- MgMnAu2(110) surface (No. 123), film thickness 6.8 Å: r2SCAN surface energy 0.98 J/m2
- Pb3SnS4(10-10) surface (No. 166), film thickness 3.6 Å: PET-MAD-S 1.6 (machine-learned potential) surface energy 0.43 J/m2
- NbWGe4 (C2/m), (110) surface, 9.3 Å film: MACE-MPA-0 (machine-learned potential) surface energy 1.46 J/m2
- alpha-quartz germania(10-11) surface, film thickness 6.9 Å: PBEsol surface energy 1.19 J/m2
- CsSnSe3(100) surface (No. 2), film thickness 11.8 Å: PBEsol surface energy 0.17 J/m2
- AgCu4Zn5(110) surface (No. 123), film thickness 4.0 Å: SG4 (remark: doubtful: it includes the strain energy of another functional's geometry) surface energy 1.35 J/m2
- Li2Ba2ZrS5(010) surface (No. 12), film thickness 8.0 Å: r2SCAN surface energy 0.57 J/m2
- Ga5NPAs3(010) surface (No. 8), film thickness 7.6 Å: SG4 (remark: doubtful: it includes the strain energy of another functional's geometry) surface energy 0.60 J/m2
- In2Ga3As3Sb2(100) surface (No. 44), film thickness 8.5 Å: r2SCAN+SOC (remark: doubtful: it includes the strain energy of another functional's geometry) surface energy 0.50 J/m2
- CdHg2ZnS4(100) surface (No. 121), film thickness 8.6 Å: PBEsol surface energy 0.71 J/m2
- PtNi5(110) surface (No. 123), film thickness 7.3 Å: r2SCAN surface energy 2.28 J/m2
- Hf4TiC5(100) surface (No. 87), film thickness 10.8 Å: r2SCAN surface energy 2.59 J/m2
- Cu3Al5 (C2/m), (100) surface, 13.9 Å film: EAM (force field) surface energy 1.18 J/m2
- Zr3Ir2RhGa3(10-10) surface (No. 189), film thickness 12.4 Å: PBEsol surface energy 2.27 J/m2
- MoGeO4(110) surface (No. 109), film thickness 6.8 Å: MS1 (remark: doubtful: it includes the strain energy of another functional's geometry) surface energy 1.06 J/m2
- RuOsTe4(110) surface (No. 10), film thickness 9.6 Å: r2SCAN surface energy 0.83 J/m2
- TaW4(100) surface (No. 87), film thickness 7.1 Å: r2SCAN+SOC (remark: doubtful: it includes the strain energy of another functional's geometry) surface energy 3.89 J/m2
- PdCu2(001) surface (No. 139), film thickness 8.9 Å: LDA (remark: doubtful: it includes the strain energy of another functional's geometry) surface energy 2.10 J/m2
- MgBe2N2(10-11) surface (No. 164), film thickness 13.6 Å: MACE-MPA-0 (machine-learned potential) surface energy 1.42 J/m2
- Pb4SnSSe4(010) surface (No. 12), film thickness 4.3 Å: MACE-MPA-0 (machine-learned potential) surface energy 0.15 J/m2
- La2FeCoCGe2(010) surface (No. 8), film thickness 8.0 Å: r2SCAN (remark: doubtful: it includes the strain energy of another functional's geometry) surface energy 1.69 J/m2
- Ni3Ge (I4/mmm), (100) surface, 5.4 Å film: HSE06 (remark: doubtful: it includes the strain energy of another functional's geometry) surface energy 1.96 J/m2
- La3AuGa2(110) surface (No. 123), film thickness 7.9 Å: PET-MAD-S 1.6 (machine-learned potential) surface energy 0.84 J/m2
- trizinc diantimonide (Zn3Sb2) (No. 2), (100) facet, film thickness 12.7 Å: WC (remark: doubtful: it includes the strain energy of another functional's geometry) surface energy 0.37 J/m2